{"compound": "underdense amorphous InGaZnO₄ of density 5.24 g/cm³", "system": "H atom (neighbours Ga at 1.64 Å (which has 3 O), Ga at 1.80 Å (3 O); nearest O at 2.67 and 2.82 Å) at an O vacancy holding one H (charge +1; as H on metal; the missing O was bonded to 2 Ga and 1 Zn; nearest metals Ga at 1.8 Å, Ga at 1.9 Å, Zn at 2.6 Å, Zn at 3.0 Å and Zn at 3.2 Å)", "method": "HSE06 on r2SCAN geometries", "remark": "such values missed their lab check, which had only other elements; a learned potential made the glass", "quadrupole coupling C_Q of ²H [MHz]": 0.066, "field-gradient asymmetry η": 0.42}